Calculations on TiCo2Ga5 intermetallic in #139 with r2SCAN yield a ratio of absorption cross-section to particle volume for a small sphere suspended in water at wavelengths of 400 to 700 nm of 12 μm²/μm³ and a ratio of absorption cross-section to particle volume for a small sphere suspended in water at wavelengths of 700 to 1350 nm of 4.0 μm²/μm³. Calculations on BaPt2In2 intermetallic in #139 with r2SCAN yield a ratio of absorption cross-section to particle volume for a small sphere suspended in water at wavelengths of 400 to 700 nm of 27 μm²/μm³ and a ratio of absorption cross-section to particle volume for a small sphere suspended in water at wavelengths of 700 to 1350 nm of 5.3 μm²/μm³.